Computed values

Task: estimate the rev-vdW-DF2 result for Ta(HBr)(NH)Br* on the N-terminated ε-TaN(10-11) surface.
Answer: Ta-N bond length within the adsorbate 2.00 Å and N-H bond length within the adsorbate 1.03 Å